Calculated properties

Within HSE06 hybrid DFT, a v<sub>C</sub>-Mg<sub>Si</sub> pair in 4H-CSi in P6<sub>3</sub>mc (4H polytype, charge -1, spin 1/2, on the hexagonal site of C and the quasi-cubic site of Si, about Cs symmetry, nucleus: Si with 4 C at 1.88 to 1.89 Å, 3.01 Å from the atom with the most spin) (remark: the isotropic part lacks core polarization) is found to have a ²⁹Si Fermi contact term of -28.8 MHz and an anisotropic part b of the silicon-29 hyperfine interaction (where A∥ = a + 2b) of -2.66 MHz.
Within PBEsol on HSE06 geometries, B on Si's site next to interstitial Mn in diamond cubic Si in Fd-3m (charge +1, spin 5/2, about C3v symmetry, nucleus: Si with 1 B at 2.18 Å, 3 Si at 2.37 to 2.48 Å and 1 Mn at 2.60 Å, 2.6 Å from the atom with the most spin, mean of 3 alike) (remark: the isotropic part lacks core polarization) is found to have a ²⁹Si Fermi contact term of -1.72 MHz and an anisotropic part b of the silicon-29 hyperfine interaction (where A∥ = a + 2b) of -1.72 MHz.